We ran r2SCAN+rVV10 on F-43m GaSb(110) on P-4m2 InGaAs2(112) [zincblende (110)], fit 2 (remark: not checked against measurements) and found that its valence offset (film less substrate) is 0.55 eV and its conduction offset (film less substrate) is 0.61 eV.
We ran r2SCAN+rVV10 on Pnma YScO3(100) on Im-3m Mo(110) (remark: an idealized interface; this method failed its lab check) and found that its inverse interface capacitance with relaxed ions is -1.2 m²/F and its added equivalent oxide thickness with relaxed ions is -0.4 Å.
We ran r2SCAN+rVV10 on P63mc GaN(11-20) on Cmcm Ta3N5(110) and found that its work of separation is 1.67 J/m², its shortest distance across is 1.93 Å and its interface dipole is 0.54 eV.
We ran r2SCAN+rVV10 on the YZn (100)/Sr3Sn2O7 (100) interface (remark: this method failed a lab check: work of separation) and found that its work of separation is 1.42 J/m².
We ran r2SCAN+rVV10 on R-3c LaCuO3(11-20) on Fd-3m Gd2Sn2O7(110) and found that its shortest distance across is 2.02 Å and its interface dipole is 0.30 eV.
We ran r²SCAN on B in place of Ge or Si at the interface of NiSi0.5Ge0.5(10-1) on Si0.5Ge0.5(111) (0.94×10¹⁴ per cm²) (remark: an idealized interface; this method failed its lab check) and found that its segregation energy (from the interior of Si0.5Ge0.5) is -0.62 eV and its segregation energy (from the interior of NiSi0.5Ge0.5) is -0.96 eV.
We ran r2SCAN+rVV10 on the NbRh3 (111)/CaAg (010) interface and found that its work of separation is 2.55 J/m², its shortest distance across is 2.64 Å and its contact potential is 2.36 eV.
When the Ni3Sn4 (20-1)/CaGeN2 (110) interface is calculated with r2SCAN+rVV10 (remark: this method failed a lab check: work of separation), the work of separation is 1.48 J/m².